At the r²SCAN level, tetragonal Tm2Pd2Pb (space group P4/mbm) shows a thulium 5d density of states at the Fermi energy per eV per thulium atom of 0.69, a palladium 4d density of states at the Fermi energy per eV per palladium atom of 0.14, a lead 6s density of states at the Fermi energy per eV per lead atom of 0.033 and a lead 6p density of states at the Fermi energy per eV per lead atom of 0.43.
According to r2SCAN+rVV10, triclinic C12H10Cl2N2Zn (space group P-1) has an elastic modulus c45 of -2.0 GPa, an elastic modulus c46 of 0.5 GPa and an elastic modulus c56 of -8.6 GPa.
According to r²SCAN, cubic SrPt4Si12 (space group Im-3) has a N(EF) including spin-orbit coupling of 0.46 per eV per atom.
At the r2SCAN+rVV10 level, orthorhombic CsLa2CuSe4 (space group Cmcm) shows a La quadrupolar coupling magnitude of 6.36 MHz, a highest zero-field quadrupole resonance frequency of the La nuclei of 1.36 MHz, a zz component of the Cu electric-field-gradient tensor in its principal axis system of -2.09 ×10²¹ V/m², a ηQ(Cu) of 0.47, a Cu quadrupolar coupling magnitude of 11.1 MHz and a highest zero-field quadrupole resonance frequency of the Cu nuclei of 5.77 MHz.